First-principles data

[r²SCAN] underdense amorphous InGaZnO4 of density 5.53 g/cm³, Zn atom (bonded to 4 O; 3.24 Å from the defect) at interstitial H (charge +1; as a hydroxyl; nearest metals Zn at 2.5 Å, In at 2.6 Å, Zn at 2.6 Å, Ga at 2.7 Å and Zn at 2.9 Å) (remark: not checked against measurements; a learned potential made the glass; the structure isn't a minimum in HSE06; includes a lasting rearrangement of the glass; without the cell's charged background, about 0.2 eV higher per unit of positive charge; with the core hole its sign may differ): initial-state Zn 1s binding-energy shift (relative to its element's mean in the defect-free film) = -0.55 eV, initial-state Zn 1s binding-energy shift (relative to the same atom without the defect) = -0.04 eV